First-principles data

Hf2Si2O5N2 in the amorphous state, reaction Hf-O + H2 → Hf-H + H-O of one molecule with one Hf-O bond, one scissile bond of 2.21 Å selected for a low-lying transition state, with 6 O around the target Hf and 3 Hf around the leaving O, whose other bonds are at 99° and 137° to it by transition-state theory on r2SCAN+rVV10 (remark: not checked against measurements; a learned potential made the glass; other bonds change too; may be several orders of magnitude too high; the search is unsure in glasses with a metal; the attacked bond doesn't fully break; a higher saddle may lie on the way; no tunnelling or back reaction) → log₁₀ of the elementary-step rate constant in s⁻¹ once the molecule has reached the bond, at 25 °C -3.0, log₁₀ of the pseudo-first-order rate constant per bond in s⁻¹, in equilibrium with gas at 1 bar and 25 °C -5.9